DFT results

Task: estimate the r²SCAN result for pyrite-type MgTe<sub>2</sub> [#205].
Answer: net magnetization 0.0 Bohr magnetons per atom